Simulation summary

formula, symmetry, method, volume [Å3/atom]
ordered Al₁.₅Ga₀.₅S₃, "R3, rhombohedral", MACE-MPA-0+D3(BJ) (machine-learned potential), 17.3